First-principles data

## the reactant complex of the gas-phase protolysis RhCl3 + (CH3)2NNH2 → Rh(CH3N(CH3)NH)Cl2 + HCl, singlet
ωB97X-D3(BJ) results
remark: a ground state's spin is unsure
molar entropy at 298 K and 1 bar referenced to the isolated reactants: -194.8 J/(mol K)

## gas-phase WH3Br2···AlH3 adduct formed prior to ligand exchange to WH4Br and AlH2Br, multiplicity: doublet
ωB97X-D3(BJ) results
molar entropy at 298 K and 1 bar referenced to the isolated reactants: -151.6 J/(mol K)
r(W–Al) for the extra bond linking the two reactants: 2.70 Å
Mayer bond order of the additional W–Al bond between the two reactants: 0.51
r(H–Al) for the extra bond linking the two reactants: 1.74 Å
Mayer bond order of the additional H–Al bond between the two reactants: 0.38
Hirshfeld charge of the first reactant fragment: -0.02 e

## the reactant complex of the gas-phase protolysis Sn(CH3)3F + HF → Sn(CH3)2F2 + CH4, singlet
ωB97X-D3(BJ) results
molar entropy at 298 K and 1 bar referenced to the isolated reactants: -118.4 J/(mol K)
Hirshfeld charge of the first reactant fragment: 0.11 e

## gas-phase Al(C2H5)(CH3)2 + Zn(C2H5)2 ligand-exchange product complex before dissociation into Al(C2H5)2(CH3) and Zn(C2H5)(CH3), singlet spin state
ωB97X-D3(BJ) results
molar entropy at 298 K and 1 bar referenced to the isolated reactants: -203.0 J/(mol K)
r(C–Zn) for the extra bond linking the two reactants: 2.20 Å
Mayer bond order of the additional C–Zn bond between the two reactants: 0.46
Hirshfeld charge of the first reactant fragment: -0.03 e

## Al(C2H4)(C2H5)2···OH product complex formed by gas-phase abstraction from Al(C2H5)3 by atomic oxygen, spin multiplicity 3
ωB97X-D3(BJ) results
molar entropy at 298 K and 1 bar referenced to the isolated reactants: -91.2 J/(mol K)
r(Al–O) for the extra bond linking the two reactants: 1.72 Å
Mayer bond order of the additional Al–O bond between the two reactants: 1.16
Hirshfeld charge of the first reactant fragment: 0.42 e
net spin population on the first reactant fragment: 1.96

## an intermediate of the gas-phase ligand exchange TiH3I + BH3 → TiH4 + BH2I, singlet, with both the old and the new bonds
ωB97X-D3(BJ) results
molar entropy at 298 K and 1 bar referenced to the isolated reactants: -144.6 J/(mol K)
r(Ti–B) for the extra bond linking the two reactants: 2.26 Å
Mayer bond order of the additional Ti–B bond between the two reactants: 0.36
r(Ti–H) for the extra bond linking the two reactants: 1.98 Å
Mayer bond order of the additional Ti–H bond between the two reactants: 0.25
Hirshfeld charge of the first reactant fragment: 0.11 e

## reactant adduct in the vapor-phase protolysis step Ta(CH3)3Cl2 + CH3OH → Ta(CH3O)(CH3)3Cl + HCl, singlet spin state
ωB97X-D3(BJ) results
molar entropy at 298 K and 1 bar referenced to the isolated reactants: -158.4 J/(mol K)
Hirshfeld charge of the first reactant fragment: -0.18 e

## reactant complex of the gas-phase ligand exchange PtH2(CH3)Cp + AlH3 → PtH3Cp + AlH2(CH3), singlet spin state
ωB97X-D3(BJ) results
molar entropy at 298 K and 1 bar referenced to the isolated reactants: -144.8 J/(mol K)
r(Pt–Al) for the extra bond linking the two reactants: 2.78 Å
Mayer bond order of the additional Pt–Al bond between the two reactants: 0.32
r(H–Al) for the extra bond linking the two reactants: 2.07 Å
Mayer bond order of the additional H–Al bond between the two reactants: 0.16
Hirshfeld charge of the first reactant fragment: 0.34 e

## product complex of the gas-phase protolysis Mo(N(CH3)2)4 + CH3CH(CH3)OH → Mo(CH3CH(CH3)O)(N(CH3)2)3 + HN(CH3)2, singlet spin state
ωB97X-D3(BJ) results
molar entropy at 298 K and 1 bar referenced to the isolated reactants: -185.6 J/(mol K)
Hirshfeld charge of the first reactant fragment: 0.13 e

## reactant complex of the gas-phase abstraction Co(acac)2 + Cl → Co(CH3C(O)CHC(CH2)O)(acac) + HCl, quintet; acac: acetylacetonate
ωB97X-D3(BJ) results
molar entropy at 298 K and 1 bar referenced to the isolated reactants: -119.8 J/(mol K)
r(Co–Cl) for the extra bond linking the two reactants: 2.14 Å
Mayer bond order of the additional Co–Cl bond between the two reactants: 1.05
Hirshfeld charge of the first reactant fragment: 0.24 e
net spin population on the first reactant fragment: 3.68

## reactant complex of the gas-phase protolysis Ru(acac)2(CO)2 + N2H4 → Ru(NH2NH)(acac)(CO)2 + Hacac, singlet; Hacac: acetylacetone (enol), acac: acetylacetonate
ωB97X-D3(BJ) results
molar entropy at 298 K and 1 bar referenced to the isolated reactants: -158.5 J/(mol K)
Hirshfeld charge of the first reactant fragment: -0.16 e

## precursor complex for gas-phase protolysis, MoO2F2 + (CH3)3CNH2 → MoO2((CH3)3CNH)F + HF, singlet spin state
ωB97X-D3(BJ) results
molar entropy at 298 K and 1 bar referenced to the isolated reactants: -175.5 J/(mol K)
Hirshfeld charge of the first reactant fragment: -0.28 e

## intermediate formed when Ru(CH3)2Cl2 undergoes gas-phase ligand exchange with Al(CH3)3 to yield Ru(CH3)3Cl and Al(CH3)2Cl, multiplicity = 3, bonds present: both old and new
ωB97X-D3(BJ) results
molar entropy at 298 K and 1 bar referenced to the isolated reactants: -195.0 J/(mol K)
r(Ru–Al) for the extra bond linking the two reactants: 2.54 Å
Mayer bond order of the additional Ru–Al bond between the two reactants: 0.29
r(Ru–C) for the extra bond linking the two reactants: 2.63 Å
Mayer bond order of the additional Ru–C bond between the two reactants: 0.24
Hirshfeld charge of the first reactant fragment: -0.05 e

## gas-phase ReF6 + Al(C2H5)3 ligand-exchange product complex before dissociation into Re(C2H5)F5 and Al(C2H5)2F, multiplicity: doublet
ωB97X-D3(BJ) results
molar entropy at 298 K and 1 bar referenced to the isolated reactants: -198.3 J/(mol K)
r(F–Al) for the extra bond linking the two reactants: 1.84 Å
Mayer bond order of the additional F–Al bond between the two reactants: 0.55
Hirshfeld charge of the first reactant fragment: -0.17 e
net spin population on the first reactant fragment: 1.01

## reactant-side complex along the gas-phase abstraction path from NbF5 + GeH3 to NbF4 + GeH3F, multiplicity: doublet
ωB97X-D3(BJ) results
molar entropy at 298 K and 1 bar referenced to the isolated reactants: -131.6 J/(mol K)
r(Nb–Ge) for the extra bond linking the two reactants: 3.05 Å
Mayer bond order of the additional Nb–Ge bond between the two reactants: 0.43
Hirshfeld charge of the first reactant fragment: -0.18 e
net spin population on the first reactant fragment: 0.29

## product adduct of the vapor-phase abstraction step PtF6 + SiCl3 → PtF5 + SiCl3F, multiplicity: doublet
ωB97X-D3(BJ) results
molar entropy at 298 K and 1 bar referenced to the isolated reactants: -154.8 J/(mol K)
r(Pt–Cl) for the extra bond linking the two reactants: 2.39 Å
Mayer bond order of the additional Pt–Cl bond between the two reactants: 0.45
Hirshfeld charge of the first reactant fragment: -0.44 e
net spin population on the first reactant fragment: 1.00